Calculated properties

Formula; Symmetry; System; Theory; Result
orthorhombic Hg2Mg2S3Se; Fmm2; -; PBEsol+D3(BJ); volume 24.5 A^3/atom
ScTi3N4; R-3m; -; r2SCAN+D3(BJ)-ATM; heat of formation -2.07 eV atom⁻¹
tetragonal As2BiGa3 (100); I-4m2; 6.3 Å film; MACE-MPA-0 (machine-learned potential); surface energy σ 0.42 J/m²
trigonal MoN2Ta; P-3m1; -; DFT (PBEsol); "unit-cell edge length a 2.869 Å; lattice constant c 5.734 Å"
Th2S3-type titanium sesquioxide (100); -; 3.9 Å film; MACE-MPA-0+D3(BJ) (machine-learned potential); surface energy σ 1.29 J/m²
tetragonal AlN3Sc2; I4/mmm; -; PET-OMAD-S (machine-learned potential); volume 10.3 A^3/atom
monoclinic tantalum diarsenide; C2/m; P incorporated on the As sublattice (5-fold site), 12.5% P; DFT-LDA; calculated electronic gap between occupied and empty levels 0.000 eV
W2GeSi3; Amm2; Bi substituting for Ge, 25% Bi; r2SCAN+rVV10; density of electronic states g(E) within roughly 0.4 eV on either side of the Fermi level 0.163 states/eV per atom